Computed values

Formula & Space group & System & Method & Remark & Result \\
\hline
α-quartz SiO2 & P3221 & +2.4% biaxial strain in the (0001) plane & non-SCC DFTB (tight binding) & - & energy relative to the unstrained structure 3.206 meV atom⁻¹; average of the two in-plane principal stresses (tension taken as positive) 1.658 GPa \\
ordered Ba$_{0.5}$Sr$_{0.5}$TiO$_{3}$ & Fm$\bar{3}$m & +1.5% biaxial strain in the (111) plane, other dimensions held & MACE-MPA-0 (machine-learned potential) & - & energy relative to the unstrained structure 7.296 meV atom⁻¹; average of the two in-plane principal stresses (tension taken as positive) 5.927 GPa \\
GaAlAsSb & Pmm2 & -2% uniaxial strain along [100] & DFT-PBE & - & energy relative to the unstrained structure 3.223 meV atom⁻¹; uniaxial stress σ (positive in tension) -1.895 GPa \\
WMoTe4 & Cm & -1.6% uniaxial strain along [010] & rev-vdW-DF2 & - & energy relative to the unstrained structure 2.588 meV atom⁻¹; uniaxial stress σ (positive in tension) -2.017 GPa \\
ZrTiO4 & P2/c & -1% biaxial strain in the (010) plane & DFT-r2SCAN & - & energy relative to the unstrained structure 1.591 meV atom⁻¹; average of the two in-plane principal stresses (tension taken as positive) -1.986 GPa \\
HfSSe & P3m1 & -0.5% biaxial strain in the (0001) plane & DFT (LDA) & - & energy relative to the unstrained structure 0.574 meV atom⁻¹; average of the two in-plane principal stresses (tension taken as positive) -0.861 GPa \\
praseodymium cuprate (Pr$_{2}$CuO$_{4}$) & I4/mmm & -1% uniaxial strain along [100] & DFT-PBEsol & doubtful: the reference from which the result counts may be unsound & energy relative to the unstrained structure -0.917 meV atom⁻¹ \\
delta′-dititanium nitride & - & -3% biaxial strain in the (001) plane & PET-OMat-S (machine-learned potential) & - & energy relative to the unstrained structure 36.61 meV atom⁻¹; average of the two in-plane principal stresses (tension taken as positive) -16.38 GPa \\
MoSTe & - & sheet, -1.5% biaxial strain in its plane & DFT-PBEsol & - & energy relative to the unstrained structure 6.885 meV atom⁻¹; mean in-plane stress (σ$_{xx}$ + σ$_{yy}$)/2 (negative in compression) -2.236 N/m \\
ordered In$_{0.5}$Ga$_{0.25}$Al$_{0.25}$Sb$_{0.25}$As$_{0.75}$ & Cm & -4.5% uniaxial strain along [100], other dimensions held & DFT (LDA) & - & energy relative to the unstrained structure 20.14 meV atom⁻¹; uniaxial stress σ (positive in tension) -5.531 GPa \\
ordered Li$_{4}$Si$_{0.5}$Ge$_{0.5}$O$_{4}$ & Amm2 & +0.5% uniaxial strain along [010] & rigid-ion Morse (force field) & - & energy relative to the unstrained structure 0.089 meV atom⁻¹; uniaxial stress σ (positive in tension) 0.605 GPa \\
TaPbSe2 & P-6m2 & -1% uniaxial strain along [11-20] & DFT-PBE & doubtful & energy relative to the unstrained structure 0.788 meV atom⁻¹ \\
Sc$_{2}$Ta$_{2}$GaAs & F222 & +0.8% biaxial strain in the (010) plane & DFT-PBE & - & energy relative to the unstrained structure 1.569 meV atom⁻¹; average of the two in-plane principal stresses (tension taken as positive) 1.710 GPa \\
AlB$_{5}$P$_{6}$ & Cm & -1.6% uniaxial strain along [100] & PET-OMat-S (machine-learned potential) & - & energy relative to the unstrained structure 2.832 meV atom⁻¹; uniaxial stress σ (positive in tension) -4.300 GPa \\
ordered Cd$_{0.5}$Zn$_{0.5}$Se & P3m1 & -1% uniaxial strain along [1-100] & PET-OMat-S (machine-learned potential) & - & energy relative to the unstrained structure 0.399 meV atom⁻¹; uniaxial stress σ (positive in tension) -0.487 GPa \\
Lu$_{2}$CoRu$_{5}$B$_{4}$ & Cmmm & +1% biaxial strain in the (010) plane & PET-OMAD-S (machine-learned potential) & - & energy relative to the unstrained structure 2.535 meV atom⁻¹; average of the two in-plane principal stresses (tension taken as positive) 3.237 GPa \\
wurtzite aluminum antimonide & P6$_{3}$mc & -2.25% biaxial strain in the (10-10) plane & PET-MAD-S 1.6+D3(BJ) (machine-learned potential) & - & energy relative to the unstrained structure 9.783 meV atom⁻¹; average of the two in-plane principal stresses (tension taken as positive) -2.486 GPa \\
ordered Sn$_{0.5}$Ge$_{0.5}$Bi$_{2}$Te$_{4}$ & - & 2D sheet, +1% uniaxial strain in its plane, at right angles to a shortest lattice vector & DFT (LDA) & - & energy relative to the unstrained structure 0.575 meV atom⁻¹; in-plane uniaxial stress (+ tensile, − compressive) 0.812 N/m \\
ordered In$_{0.5}$Ga$_{0.5}$Se & - & 2D sheet, +1.6% uniaxial strain in its plane, at right angles to a shortest lattice vector, other dimensions held & PET-OMat-S (machine-learned potential) & - & energy relative to the unstrained structure 1.468 meV atom⁻¹; in-plane uniaxial stress (+ tensile, − compressive) 0.850 N/m \\
Cr3GaB4 & Pmmm & +1.2% biaxial strain in the (001) plane & SevenNet-l3i5 (machine-learned potential) & - & energy relative to the unstrained structure 2.677 meV atom⁻¹; average of the two in-plane principal stresses (tension taken as positive) 3.971 GPa \\
MgZnO2 & P4/mmm & +3% uniaxial strain along [110] & rigid-ion Morse (force field) & - & energy relative to the unstrained structure 5.468 meV atom⁻¹; uniaxial stress σ (positive in tension) 5.914 GPa \\
BaZrNi$_{10}$ & P6/mmm & +2% biaxial strain in the (0001) plane, other dimensions held & CHGNet 0.3.0 (machine-learned potential) & - & energy relative to the unstrained structure 11.47 meV atom⁻¹; average of the two in-plane principal stresses (tension taken as positive) 6.308 GPa \\
SrAl$_{2}$HfO$_{6}$ & Imm2 & +0.8% biaxial strain in the (001) plane & MACE-MPA-0 (machine-learned potential) & - & energy relative to the unstrained structure 1.283 meV atom⁻¹; average of the two in-plane principal stresses (tension taken as positive) 2.390 GPa \\
Co$_{2}$Pd & P$\bar{3}$m1 & +1.5% biaxial strain in the (0001) plane & MACE-MPA-0 (machine-learned potential) & - & energy relative to the unstrained structure 6.556 meV atom⁻¹; average of the two in-plane principal stresses (tension taken as positive) 5.299 GPa \\